[PBEsol+DMFT] tetragonal Fe5Pt4Ni (P4/mmm, tetragonal): max. long-lived d moment (PM state) = 2.638 Bohr magnetons, maximum instantaneous local moment of a d shell = 2.850 Bohr magnetons
[PBEsol+DMFT] Fe7InN2 (P4/mmm): max. long-lived d moment (PM state) = 2.560 Bohr magnetons, maximum instantaneous local moment of a d shell = 2.798 Bohr magnetons